DFT results

When silver niobate (AgNbO3) in #63 (+0.5% uniaxial strain along [001]) is calculated with GGA-PBEsol, the calculated bandgap energy is 0.86 eV. In experiments on unstrained AgNbO3 (phase not stated), the band gap is 2.86 eV.
We ran LDA (VWN)+SOC on anatase-type zirconia and found that its calculated bandgap energy is 3.85 eV. In experiments on ZrO2 (phase not stated), the band gap is 5.6 eV.